{"compound": "AuZnGaSe3", "space_group": "Cm, No. 8", "method": "r²SCAN", "⟨d_NN⟩ (Au site, 4-fold coordination) [Å]": 2.604}